{"formula": "MgZn4S4Te", "sg": "R3m", "case": "(11-20) surface, 5.9 Å film", "xc": "PBEsol", "E_vac − E_CBM [eV]": 3.41}